Simulation summary

Compound, Symmetry, Functional, Result
monoclinic Ba2Pd6AuP, "C2/m, monoclinic", r²SCAN, reflectivity (450 nm) 48 %; reflectivity (550 nm) 49 %; reflectivity (633 nm) 51 %; reflectivity (650 nm) 51 %
tetragonal La2RuPt3Al4, "P-4m2, tetragonal", r²SCAN, electronic density of states at the Fermi level N(EF) 0.58 per eV per atom
ZrIn3, I4/mmm, r²SCAN, CIELAB lightness L* 82; a* -3; CIE 1976 b* coordinate -2; chroma C* 3
orthorhombic Y4Co3Ge8, "Pmm2, orthorhombic", r²SCAN, CIELAB lightness L* 72; a* -1; CIE 1976 b* coordinate -1; chroma C* 2